First-principles data

TiRuIr6 (P4/mmm) by DFT (r2SCAN) → reflectance (450 nm) 69 %, reflectance (550 nm) 67 %, reflectance (633 nm) 64 %, reflectance (650 nm) 66 %
BaPd2As (I4_1/amd) by r2SCAN+rVV10 → volume 27.0 Å³ per atom
Sr3Zn4Sn2 (C2/m) by DFT (r2SCAN) → interband ε2 (3 eV) 7.9, interband ε2 (5 eV) 4.7
KBaVCl6 (P-31c) by r2SCAN+U+rVV10 → mean Bader charge (K) 0.87 e, mean Bader charge (Ba) 1.64 e, mean Bader charge (V) 1.80 e, mean Bader charge (Cl) -0.72 e
CaRhAuSi2 (I-4m2) by DFT (r2SCAN) → states at the Fermi level per eV per atom of its element (Ca 3d) 0.39, states at the Fermi level per eV per atom of its element (Rh 4d) 1.00, states at the Fermi level per eV per atom of its element (Au 5d) 0.21, states at the Fermi level per eV per atom of its element (Si 3p) 0.45
Zn3Si4O10(OH)2 (P-1) by hybrid DFT (HSE06) → calculated band gap 5.83 eV
HfCo4Ag (F-43m) by DFT (r2SCAN) → volume 13.3 Å³ per atom
Ni2SnBi (Pmmn), 119Sn Mössbauer spectrum by DFT (r2SCAN) → isomer shift against CaSnO3 or SnO2 (Sn) 1.84 mm/s, quadrupole splitting (Sn) -0.81 mm/s, field gradient Vzz (Sn) 9.82 ×10²¹ V/m², field gradient's asymmetry (Sn) 0.02